{"formula": "amorphous hafnium barium aluminum oxide (Ba/(Hf+Ba+Al) = 0.3, Al/(Hf+Ba+Al) = 0.08)", "xc": "r2SCAN+rVV10", "remark": "a learned potential made the glass", "volumetric mass density [g cm⁻³]": 7.442, "elastic modulus (E) [GPa]": 89.8, "cation coordination number (mean)": 6.30, "average bond length d_avg [Å]": 2.322, "ΔE_form [eV per atom]": -3.57}
{"formula": "amorphous tin aluminum magnesium oxide (Al/(Sn+Al+Mg) = 0.26, Mg/(Sn+Al+Mg) = 0.09)", "xc": "r²SCAN", "remark": "a learned potential made the glass", "total dielectric constant (electronic + ionic)": 13.5}
{"formula": "a-As-S-Se-Si (27 at.% S, 27 at.% Se and 16 at.% Si, balance As)", "xc": "r2SCAN with HSE06's shift", "remark": "a learned potential made the glass", "real part of the refractive index at 1550 nm": 2.377}
{"formula": "amorphous zirconium hafnium lanthanum oxide (Hf/(Zr+Hf+La) = 0.2, La/(Zr+Hf+La) = 0.17)", "xc": "r2SCAN with HSE06's shift", "remark": "a learned potential made the glass", "computed Tauc gap [eV]": 5.09, "real part of the refractive index at 633 nm": 2.146}
{"formula": "Fe-B-P amorphous alloy (25 at.% B and 8 at.% P, balance Fe)", "xc": "r²SCAN", "remark": "a learned potential made the glass", "volumetric mass density [g cm⁻³]": 6.978, "average coordination number": 11.7, "average bond length d_avg [Å]": 2.429, "ΔE_form [eV per atom]": -0.0643}
{"formula": "Fe-B-Hf amorphous alloy (18 at.% B and 16 at.% Hf, balance Fe)", "xc": "r²SCAN", "remark": "a learned potential made the glass", "volumetric mass density [g cm⁻³]": 9.209, "average coordination number": 12.0, "average bond length d_avg [Å]": 2.580, "ΔE_form [eV per atom]": -0.0266}
{"formula": "a-AlLaYON (38.1 at.% Al, 2.6 at.% La, 2.6 at.% Y, 40.3 at.% O and 16.4 at.% N)", "xc": "r²SCAN", "remark": "a learned potential made the glass", "total dielectric constant (electronic + ionic)": 10.3}
{"formula": "a-S-As-Ge (15 at.% As and 6 at.% Ge, balance S)", "xc": "r²SCAN", "remark": "a learned potential made the glass", "total dielectric constant (electronic + ionic)": 6.05}